{"compound": "Ag2InTe3", "space_group": "Imm2, No. 44", "system": "(101) surface, slab: large", "method": "the study of adsorption in BEEF-vdW (on RPBE's structures)", "BEEF-vdW ensemble standard deviation of the COOH adsorption energy [eV]": 0.24}
{"compound": "Ca3Gd10Zr3S24", "space_group": "P2/m, No. 10", "method": "HSE", "theoretical electronic band gap [eV]": 0.94}
{"compound": "Li2CdSiSe4", "space_group": "P21", "method": "r²SCAN+rVV10", "E_form [eV per atom]": -0.95}
{"compound": "Au2SiO3", "space_group": "P41", "method": "HSE", "E_form [eV per atom]": -1.32}
{"compound": "TbNiRhAs2", "space_group": "P4/nmm, No. 129", "method": "r²SCAN", "B_0 [GPa]": 148}
{"compound": "Cs2Ba2SrO4", "space_group": "R3m, No. 160", "method": "r²SCAN+rVV10", "density [g cm⁻³]": 5.51, "formation energy with respect to competing phases [meV atom⁻¹]": 26, "cohesive energy per atom [eV per atom]": 4.46}
{"compound": "MoTe2", "space_group": "Pmn21", "system": "(001) surface, slab: large", "method": "r²SCAN+rVV10", "E_ads(O) with this run's functional [eV]": 2.12, "E_ads of OOH (this calculation's functional) [eV]": 4.18, "adsorption energy difference (O minus OOH) calculated with the trial's exchange-correlation functional [eV]": -2.06}
{"compound": "Al7TiV7BO28", "space_group": "P1", "method": "HSE", "remark": "the magnetic order is undecided", "magnetization M [μB per atom]": 0.16}